VB2O4 in C2/c was studied in r2SCAN+U, where its K0 equals 203 GPa.

Sr2SnWO6 in P21 was studied in DFT (r2SCAN), where its theoretical density equals 6.18 g/cm^3, its ΔE vs. competing phases equals 72 meV atom⁻¹ and its atomization energy per atom equals 5.79 eV per atom.

SnNiO3 in No. 63 was studied in r2SCAN+U, where its maximum atomic magnetic moment μ_max equals 1.68 μ_B, its saturation magnetization equals 0.00 T and its FM stabilisation energy against the most favourable competing order equals -59.3 meV per magnetic atom.

TaAl2O5 in No. 2 was studied in DFT (r2SCAN), where its maximum atomic magnetic moment μ_max equals 0.17 μ_B, its saturation magnetization equals 0.02 T and its FM stabilisation energy against the most favourable competing order equals 16 meV per magnetic atom.

Within DFT (r2SCAN), Bi2PdSr in No. 25 (nonmagnetic calculation) is found to have a volume per atom of 29.8 A^3/atom.

Ti2FeCoSi in P4/nmm was studied in DFT (r2SCAN), where its theoretical density equals 6.30 g/cm^3, its ΔE vs. competing phases equals 309 meV atom⁻¹, its atomization energy per atom equals 4.96 eV per atom and its electronic density of states at the Fermi level N(EF) equals 0.54 per eV per atom.

Within hybrid DFT (HSE06), orthorhombic perovskite FeTbO3 is found to have an average altermagnetic spin splitting (HSE06) of 0.018 eV.

Within r2SCAN+rVV10, BiP2O6F in No. 2 is found to have a formation energy of -2.27 eV per atom.

Pd3Te2 in P-421m was studied in DFT (r2SCAN), where its volume per atom equals 22.4 A^3/atom.

Within r2SCAN+rVV10, ThTe2 in No. 129 is found to have a rigidity modulus of 15 GPa and an elastic modulus (E) of 40 GPa.

Within derived from G₀W₀@HSE06, CaPbB2O6 in No. 148 is found to have an Eg(G0W0) − Eg(HSE06) of 1.18 eV.

Within r2SCAN+U+rVV10, Fe2MnO4 in No. 156 is found to have a rigidity modulus of 41 GPa and an elastic modulus (E) of 108 GPa.

Within DFT (r2SCAN), NbFeCa2O6 in No. 14 is found to have an energy gain of the most stable altermagnetic configuration over the lowest non-altermagnetic one of -16.0 meV per magnetic atom.

Within r2SCAN+rVV10, LiBa4GaSb4 in Pban is found to have a volume per atom of 36.0 A^3/atom.

Ru2Ba2O7 in No. 227 was studied in DFT (r2SCAN), where its net magnetization equals 0.03 μB per atom.

Within DFT (r2SCAN), Mn3MoC2 in No. 164 is found to have a maximum atomic magnetic moment μ_max of 2.84 μ_B, a saturation magnetization of 1.48 T, a Fermi-level spin polarization magnitude of 1 % and a FM stabilisation energy against the most favourable competing order of 23 meV per magnetic atom.

Within DFT (r2SCAN), Ni5Hf2N in No. 11 is found to have a volume per atom of 12.1 A^3/atom.

Pd7B3 in P63mc was studied in r2SCAN+DMFT at 600 K with a fixed double counting, where its minimum of the magnetic-ion character at the VBM and at the CBM (DMFT, 0 if gapless or if the gap is set by a wide band) equals 0.00 %.

GaInGe2Te in No. 20 was studied in r2SCAN+rVV10, where its K0 equals 53 GPa.

Ni2VO3(AsO4) in Cc was studied in r2SCAN+U, where its volume per atom equals 12.9 A^3/atom.

Pt2SnVSe6 in P63/mcm was studied in r2SCAN+rVV10, where its formation energy equals -0.43 eV per atom.

RuW2Si3 in No. 4 was studied in DFT (r2SCAN), where its formation energy equals -0.31 eV per atom.

Cu2PdSb2 in No. 31 was studied in r2SCAN+rVV10, where its volume per atom equals 18.7 A^3/atom.

Within AMSET (on r2SCAN's bands), AlCdSbSe in No. 29 (light: sun, lifetime: 1, gap: HSE06, bands: semilocal) is found to have an electron mobility μn in the solar cell of 637.2 cm²/(V s) and a μp in the cell of 98.4 cm²/(V s).